{"compound": "Cu₃O₂(SeO₄)", "space_group": "Cmc2₁", "method": "DFT-r2SCAN", "net magnetic moment [μB/atom]": 0.10}
{"compound": "LiPtIn₂", "space_group": "Fm3̄m", "method": "DFT-r2SCAN", "shear modulus [GPa]": 33.5, "Young's modulus [GPa]": 90.5, "Poisson ratio": 0.35, "density [g/cm³]": 10.2, "hydrostatic bulk modulus [GPa]": 101, "universal anisotropy index": 3.4}
{"compound": "Cr₂TaTe₆", "space_group": "C2/m", "method": "r²SCAN+rVV10", "bulk modulus [GPa]": 31}
{"compound": "Zn(NH₃)₂Cl₂", "space_group": "Ima2", "method": "r²SCAN+rVV10", "nearest neighbours (N–H) [Å]": 1.02, "nearest neighbours (Zn–N) [Å]": 2.00, "nearest neighbours (Zn–Cl) [Å]": 2.25}
{"compound": "Rb₂HfCl₄F₂", "space_group": "C2/m", "method": "r²SCAN+rVV10", "field gradient Vzz (F) [×10²¹ V/m²]": 2.13, "field gradient's asymmetry (F)": 0.69}
{"compound": "Ba₂CdTeO₆", "space_group": "R3̄", "method": "DFT-r2SCAN", "hole mass (in the ab plane) [m_e]": 2.8, "hole mass (along c) [m_e]": 2.6}
{"compound": "La₆Bi₃As₂Te", "space_group": "C2/m", "method": "r²SCAN+rVV10", "band centre from the Fermi level (filled shells, Bi 6p) [eV]": -1.98, "electrons per atom (filled shells, As 4s)": 1.5, "band centre from the Fermi level (filled shells, As 4s) [eV]": -10.35, "electrons per atom (filled shells, As 4p)": 3.8, "band centre from the Fermi level (filled shells, As 4p) [eV]": -2.43, "electrons per atom (filled shells, Te 5s)": 1.6}
{"compound": "NiPt₂", "space_group": "Cmcm", "method": "DFT-r2SCAN", "mean Bader charge (Ni) [e]": 0.49, "mean Bader charge (Pt) [e]": -0.24}
{"compound": "ErAu₃Al₇", "space_group": "R3̄c", "method": "DFT-r2SCAN", "colour CIELAB (L*)": 81, "colour CIELAB (a*)": 0.00, "colour CIELAB (b*)": 0.00, "colour CIELAB (C*)": 0.00}
{"compound": "Sr₂CaAg₉", "space_group": "R3̄m", "method": "DFT-r2SCAN", "permittivity at 633 nm (ε1)": -13, "permittivity at 633 nm (ε2)": 6.1}
{"compound": "Y₂CoInC", "space_group": "P4/mmm", "method": "DFT-r2SCAN", "volume [Å³/atom]": 19.4}
{"compound": "C₂₁H₁₆NOP", "space_group": "P1̄", "method": "DFT-HSE06", "calculated band gap [eV]": 3.37}
{"compound": "DyAgSi", "space_group": "P6̄2m", "method": "DFT-r2SCAN", "volume [Å³/atom]": 19.8}
{"compound": "La₂CoGaBi", "space_group": "P4/mmm", "method": "r²SCAN+rVV10", "field gradient Vzz (La) [×10²¹ V/m²]": 13.0, "field gradient's asymmetry (La)": 0.64, "quadrupole coupling size (La) [MHz]": 64.6, "highest NQR line (La) [MHz]": 13.3, "field gradient Vzz (Co) [×10²¹ V/m²]": -14.3, "field gradient's asymmetry (Co)": 0.00}
{"compound": "BaY₂PdSe₄", "space_group": "Cmcm", "method": "r²SCAN+rVV10", "mean electron effective mass [m_e]": 0.76}
{"compound": "K₂PdVSe₄", "space_group": "Fddd", "method": "r²SCAN+rVV10", "interband ε2 (0.5 eV)": 11, "interband ε2 (0.75 eV)": 5.6, "interband ε2 (1 eV)": 2.0, "interband ε2 (1.25 eV)": 2.8, "interband ε2 (1.5 eV)": 3.6, "interband ε2 (2 eV)": 6.5}